Computed values

At the r²SCAN+rVV10 level, a single Au adatom at an A step (with a square microfacet) of Cu(111) shows an energy change for attachment to the step from the lower terrace, relative to the terrace site of -0.664 eV.
According to DFT-r2SCAN, heavily Al-doped 4H-SiC (P6_3mc) with 6.25% substitution on the Si sublattice (3.0×10²¹ cm⁻³) (periodic supercell, dopant charge state q = 0, h site next to 4 C, undoped r2SCAN cell parameters, site point group 3m, SOC not included) (remark: not checked against measurements; another form is close in energy, and other methods may prefer it) has an rms hole–defect scattering matrix element of the dopant multiplied by supercell volume Ω, for q = 1.18 Å⁻¹ at 0.60 eV from the valence band maximum of 68 eV Å³.
According to optB88-vdW//rev-vdW-DF2, the (101) surface of Ni2Si (Pnma) (outer planes as cut: Si/Ni/Ni/Ni at depths of 0.0/0.2/0.3/0.7 Å, axes: 5.0 × 3.7 × 7.0 Å) (remark: not checked against measurements) has a workfunction of 4.9 eV. Experiment gives Ni2Si (Pnma) a work function of 4.94 eV.
According to optB86b-vdW, an antiparallel bilayer of HfS2 in AbC CbA stacking (at +2% biaxial strain, sites lettered from the bottom, anions in capitals) (remark: not checked against measurements; sensitive to the choice of valence shells) has an E − E(AbC AcB) of 61.69 meV per unit cell and an interlayer spacing d (between the facing atomic planes) of 3.516 Å.
According to DFT-r2SCAN, an O atom (bonded to 4 In; 3.07 Å from the defect) at an O vacancy holding two H (charge 0; as two H on metals; the missing O was bonded to 4 In; nearest metals In at 2.1 Å, In at 2.2 Å, In at 2.7 Å, In at 3.0 Å and In at 3.5 Å) in amorphous oxide of In and Zn in the atomic ratio 2:1 (remark: such values missed their lab check; a learned potential made the glass; the structure isn't a minimum in HSE06) has a C_Q(¹⁷O) of -2.31 MHz and an EFG asymmetry parameter η of 0.72.
According to ωB97M-V//ωB97X-D3(BJ), anion dissociation (PbS₂⁻ → PbS + S⁻, gas phase) (remark: not checked against measurements) has a dissociation energy (T = 0 K) of 2.06 eV.
At the DFT-r2SCAN level, an O atom (bonded to 2 In, 1 Ga and 1 Zn; 2.56 Å from the defect) at an O vacancy holding one H (charge +1; as H on metal; the missing O was bonded to 2 In and 2 Zn; nearest metals Zn at 1.8 Å, Zn at 2.0 Å, In at 2.3 Å, In at 2.6 Å and Ga at 3.4 Å) in amorphous InGaZnO_x (In/Ga/Zn molar ratio 2/1/1) (remark: such values missed their lab check; a learned potential made the glass; the sign means little, as η is near 1) shows a C_Q(¹⁷O) of 1.52 MHz and an EFG asymmetry parameter η of 0.98.
At the DFT-HSE06 level, interstitial Al in cubic BAs (F-43m) (remark: a lower state may be missing; a less sure level; this method missed its lab check on levels) shows a ZPL (h⁺ capture at q = +1) of 0.95 eV, a relaxation energy for hole capture in charge state +1 of 0.03 eV, an emission peak energy for radiative hole capture in charge state +1 of 0.92 eV and an emission bandwidth at 300 K for hole capture by a center of charge +1 of 0.09 eV.
According to HSE06 + transition-state theory with a kT/h prefactor, an O vacancy near the amorphous-Al₂O₃/bixbyite-In₂O₃(001) interface (5.2 Å into the amorphous Al2O3 from interface 1, total charge +1, reaction: H in the O vacancy → the vacancy + H on a nearby anion) (remark: one path at one site in one model; may include a change elsewhere in the stack; not checked against measurements) has an order of magnitude, log10(k/s⁻¹), of the forward rate with zero-point vibrational energy correction at 125 °C of -16.7 and an order of magnitude, log10(k/s⁻¹), of the forward rate with zero-point vibrational energy correction at 400 °C of -4.4.
At the HSE06 on r²SCAN geometries level, a Zn atom (neighbours O at 1.89, 1.92, 2.05 and 2.32 Å; nearest metal Zn at 2.83 Å; 2.7 Å from the defect) at an O vacancy (charge +2; the missing O was bonded to 1 In and 3 Zn; nearest metals Zn at 1.9 Å, In at 2.6 Å, Zn at 2.7 Å, Zn at 2.7 Å and Zn at 3.1 Å) in amorphous oxide of In and Zn in the atomic ratio 1:3 (remark: such values missed their lab check; a learned potential made the glass; the sign means little, as η is near 1) shows an electric quadrupole interaction constant C_Q(⁶⁷Zn) of -31.0 MHz and an EFG asymmetry parameter η of 0.93.
At the HISS level, an As dangling bond (backed by one As, one Ga and one In) with added F near the interface of Al2O3 on As-terminated In0.5Ga0.5As(001) (0.9 Å deep in In₀.₅Ga₀.₅As, interface 1, top As-terminated In₀.₅Ga₀.₅As(001)/Al₂O₃ interface) (remark: one site in one model; a lower structure may be missing; the passivant doesn't stay bonded at the defect; the defect moves or rebonds away from this site; the same calculation in HSE06 missed its lab check) shows an E(-1/-2) − E_V, with E_V of In₀.₅Ga₀.₅As of 0.52 eV.
At the DFT-r2SCAN level, an O atom (bonded to 3 Ga; 3.06 Å from the defect) at interstitial H (charge -1; as H on metal; nearest metals Ga at 1.6 Å, Ga at 2.4 Å, Ga at 2.9 Å, Ga at 3.0 Å and Zn at 3.1 Å) in amorphous oxide of Ga and Zn in the atomic ratio 5:1 (remark: such values missed their lab check; a learned potential made the glass; usually not the lowest form at this charge) shows a C_Q(¹⁷O) of 2.96 MHz and an EFG asymmetry parameter η of 0.26.
At the ωB97X-D3(BJ) level, the gas-phase abstraction Ni(EtCp)2 + H → Ni(cyclo[C(CHCH3)CHCHCHCH])(EtCp) + H2 shows a S(products) − S(reactants) at 298 K and 1 bar of 8.1 J/(mol K) and a zero-point energy correction to the reaction enthalpy of -4.6 kJ/mol.
At the DFT-r2SCAN level, N on O's site next to a vacancy of O in α-quartz SiO2 (P3221) (in its lowest form at each charge) (remark: not checked against measurements) shows a defect relaxation volume in charge state -1 at E_F = E_VBM of -1.3 Å3, a relaxation volume in charge state -1 with the Fermi level at the conduction band minimum of -16.2 Å3, a ∂E^f/∂ε_biax, (001) plane, tensile ε > 0, q = -1, E_F = VBM of -10 meV/%, a rate of change of the formation energy with uniaxial-stress tensile strain along [100], q = -1, Fermi energy at the valence band edge, lowest value over orientations of -25 meV/% and a max. dE_f/dε over orientations (uniaxial stress ∥ [100], tensile ε > 0, q = -1, E_F = E_VBM) of 24 meV/%.
According to DFT-HSE06, the F interstitial neighboring the H interstitial (Fᵢ–Hᵢ) in monoclinic InGaZnO₄ (P2/m) (cation-ordered structure, total magnetic moment 2 μB for q = +2 and 1 μB for q = +1) (remark: the same atoms are lower as another defect) has a configuration-coordinate difference ΔQ between the q = +2 and q = +1 equilibrium geometries of 3.22 amu^½ Å and a largest single-atom relaxation between charge states +2 and +1 of 0.22 Å.
At the rev-vdW-DF2 level, Ni in place of one Al atom in the top plane of the Al-terminated Al3Ta(110) surface (remark: this method missed its lab check on pure metals) shows an energy of substituting an atom from ferromagnetic solid nickel for aluminum, with the removed atom going to solid aluminum of 0.45 eV and an E_seg (vs. equivalent site 5.3 Å deep, negative when this site is preferred) of 0.23 eV.
At the ωB97M-V//r²SCAN+rVV10 level, atomic F adsorbed on GaAs(100)-(2×2), ending in As-S pairs (coverage 0.78 per nm²) (remark: not checked against measurements; a bond of the surface opens) shows an adsorption energy, defined as E(adsorbate/surface) − E(surface) − E(free adsorbate) of -3.20 eV and a binding energy relative to ½ F₂ (negative = more stable than ½ F₂) of -2.38 eV.
According to rev-vdW-DF2, substitutional Ta at the Ti site 4.2 Å below the Al-terminated γ-TiAl(110) surface (Miller indices in the 4-atom cell setting) (remark: this method missed its lab check on pure metals) has an energy to replace one titanium atom with tantalum using the elemental solids as reservoirs of 0.32 eV.
At the r²SCAN+rVV10 level, the alpha-PbO₂-type polymorph of TiO₂ with 1 indium and 1 antimony co-substituted for titanium in every 8 formula units (most stable configuration found, fully relaxed cell, C2 symmetry) (remark: not checked against measurements; the α-PbO2-type cell's phonons weren't tested) shows a smallest lattice constant of 4.602 Å, a second-largest lattice parameter of 4.962 Å, a longest unit-cell edge of 5.572 Å, a V per formula unit of 31.80 Å3 and a maximum deviation of the atoms from their ideal crystallographic positions of 0.22 Å.
At the B2GP-PLYP-D3(BJ)//ωB97X-D3(BJ) level, the gas-phase ion-pair formation e⁻ + GaMe(SH) → Ga(SH)⁺ + CH3⁻ + e⁻ (remark: not checked against measurements) shows a thermodynamic energy threshold E_thr at 0 K of 10.01 eV.
At the r²SCAN with semicore states level, an O atom (bonded to 2 In and 2 Ga at 1.88 to 2.27 Å) in amorphous oxide of In and Ga in the atomic ratio 1:1 (non-defective cell, melt-quench realization 4) (remark: such values missed their lab check; a learned potential made the glass) shows a C_Q(¹⁷O) of -3.34 MHz.
According to DFT-r2SCAN, a C dopant on an O site neighboring the H interstitial (C_O–Hᵢ) in monoclinic HfO₂ (P2₁/c) (charge -1, at a 4-fold site of O, C1 symmetry, local vibrational mode: the 2nd highest of 2, a bend or wag of H across its bond to C) has a KE(defect H)/KE(mode) of 0.97.
According to r²SCAN-D4//ωB97X-D3(BJ), the gas-phase dissociative electron attachment e⁻ + Mo(NtBu)Cl2 → MoCl2 + NtBu⁻ (remark: not checked against measurements) has a thermodynamic energy threshold E_thr at 0 K of 4.57 eV.
At the rev-vdW-DF2 level, MoOI adsorbed on Mo(110) (remark: this method missed its lab check on binding energies) shows a Gibbs free energy change on adsorption (harmonic) at 200 °C and 10 Pa of -5.06 eV, a Gibbs free energy change on adsorption (harmonic) at 300 °C and 10 Pa of -4.76 eV and a Gibbs free energy change on adsorption (harmonic) at 400 °C and 10 Pa of -4.46 eV.